r2SCAN meta-GGA predicts that one extra H2O molecule (intact or dissociated into two OH groups) in amorphous In-Ga-Zn-O (In:Ga:Zn = 5:1:3) (at a site beside a void where it rests at charge 0 as two hydroxyls, with O bonded to Zn at 1.93 Å, In at 2.14 Å, and O bonded to In at 2.18 Å, Zn at 2.22 Å, In at 2.25 Å) (remark: a learned potential made the glass; not checked against measurements, and a related check on crystals missed; one site in one model) has an energy of two hydroxyls relative to the intact molecule of -0.32 eV.